crystal, space group, case, functional, remark, result, lab value
TiSiO₄, No. 3, -, PBEsol, doubtful, hole mass (harmonic mean over directions) 2.232 m_e, -
Sn5S3Se7, Cm, -, LDA, doubtful, hole mass (harmonic mean over directions) 0.626 m_e, -
In9Ga3Se6TeS5, P31m, -, PBE+D3(BJ), -, hole mass (harmonic mean over directions) 0.208 m_e, -
beta-Si₃N₄, -, "(112̄0) biaxial strain, ε = +0.75%", SCAN, -, hole mass (harmonic mean over directions) 1.006 m_e, -
Sc₂GaAl₂N₅, No. 12, -, mBJ, -, hole mass (harmonic mean over directions) 0.581 m_e, -
ordered MoSe₁.₅Te₀.₅, No. 156, "(0001) biaxial strain, ε = +2.4%", GLLB-SC, -, hole mass (harmonic mean over directions) 0.963 m_e, -
SnSeS, P1, "+1% biaxial strain in the (001) plane, other dimensions held", r²SCAN+D3(BJ), -, hole mass (harmonic mean over directions) 0.577 m_e, -
Sc₂Se₃, No. 62, -, r2SCAN, -, hole mass (harmonic mean over directions) 0.526 m_e, -
edgarbaileyite (Hg₆Si₂O₇), -, -, PBEsol, -, hole mass (harmonic mean over directions) 0.736 m_e, -
GeC₇, No. 215, -, PBE+D3(BJ), -, hole mass (harmonic mean over directions) 0.352 m_e, -
Se, No. 152, "ε_[112̄0] = +2%, uniaxial", PBE, -, hole mass (harmonic mean over directions) 0.240 m_e, "unstrained Se (trigonal, P3121): hole mass 1.4 m_e (density-of-states)"
ordered In₀.₂Al₀.₈N, No. 166, -, mBJ, doubtful, hole mass (harmonic mean over directions) 0.929 m_e, -
Ga₅P₂As₂Sb, No. 44, -, PBEsol, -, hole mass (harmonic mean over directions) 0.101 m_e; shear modulus (Hill average) 42.98 GPa; Young's modulus (Hill average) 107.1 GPa; Poisson's ratio (Hill average) 0.246; Vickers hardness (empirical estimate) 6.490 GPa, -
BaPbHf₂O₆, No. 25, -, LDA, doubtful, hole mass (harmonic mean over directions) 1.454 m_e, -
rhombohedral LiNbO₃, No. 161, "(112̄0) biaxial strain, ε = +1.5%", PBEsol, -, "hole mass (harmonic mean over directions) 1.905 m_e; energy relative to the unstrained cell 3.109 meV/atom; mean in-plane stress, positive in tension 3.480 GPa", -
InAlO3, R3c, -, WC, doubtful, hole mass (harmonic mean over directions) 2.559 m_e, -
CaHgGeSe3, P-6, -, LDA, -, hole mass (harmonic mean over directions) 0.824 m_e, -
La₂YLuO₆, No. 156, "(0001) biaxial strain, ε = -1%", PBEsol, doubtful, hole mass (harmonic mean over directions) 3.958 m_e, -
Ge₂CO₆, No. 21, keeping the Si₂CO₆ lattice, PBE, doubtful, hole mass (harmonic mean over directions) 2.946 m_e, -
WMoSe2Te2, P3m1, -, rev-vdW-DF2, -, hole mass (harmonic mean over directions) 1.146 m_e, -
Sn₂SiGeO₈, No. 47, "ε_[100] = +0.5%, uniaxial", PBEsol, -, "hole mass (harmonic mean over directions) 1.661 m_e; energy relative to the unstrained cell 0.253 meV/atom; uniaxial stress, positive in tension 1.672 GPa", -
CdGeSTe, No. 160, -, r2SCAN, -, hole mass (harmonic mean over directions) 0.422 m_e, -
Zr₂HfTiO₈, No. 71, "(001) biaxial strain, ε = -1.6%", PBEsol, -, "hole mass (harmonic mean over directions) 2.016 m_e; energy relative to the unstrained cell 12.50 meV/atom; mean in-plane stress, positive in tension -10.35 GPa", -
K₃InCl₆, No. 225, -, LDA, doubtful, hole mass (harmonic mean over directions) 1.816 m_e, -
Ga₂B₂N₃P, No. 25, 2 GPa, rev-vdW-DF2, doubtful, hole mass (harmonic mean over directions) 1.177 m_e, -
Si₃GeN₄SeO, No. 1, "(100) biaxial strain, ε = +1.5%", r2SCAN, doubtful, hole mass (harmonic mean over directions) 3.507 m_e, -
ordered GeS₀.₅Se₀.₅, No. 31, -, rev-vdW-DF2, -, hole mass (harmonic mean over directions) 0.317 m_e, -
BaPTe₃, No. 14, -, PBE, doubtful, hole mass (harmonic mean over directions) 0.713 m_e, -
Cd₄Mn₂S₃Se₃, No. 156, -, revTPSS, -, hole mass (harmonic mean over directions) 0.361 m_e; largest spin moment on one atom 4.418 μB, -
BaSrZr₂O₆, No. 38, "(001) biaxial strain, ε = +1%", PBEsol, doubtful, hole mass (harmonic mean over directions) 1.267 m_e, -
Li₂TaNbSe₆, No. 146, -, TPSS, -, hole mass (harmonic mean over directions) 0.461 m_e, -
GeBiSbTe4, R-3m, at 2 GPa, r²SCAN+rVV10, -, hole mass (harmonic mean over directions) 0.042 m_e, -